Calculated properties

With WC, we obtain for Zn₄AuY (F4̄3m) a cell volume per atom of 17 A^3/atom.